First-principles data

| crystal | space group | system | functional | D(E) averaged from about 0.4 eV below to about 0.4 eV above E_F [states/eV per atom] |
|---|---|---|---|---|
| Ir-Sn compound IrSn2 | Fm-3m, No. 225 | Ge-on-Sn substitution, Ge doping level: 12.5% | rSCAN | 0.424 |
| Sn3Ge2Si3 | P3m1, No. 156 | neutral Ge-site vacancy (next to 4 Si), 32-atom supercell | PBEsol | 0.253 |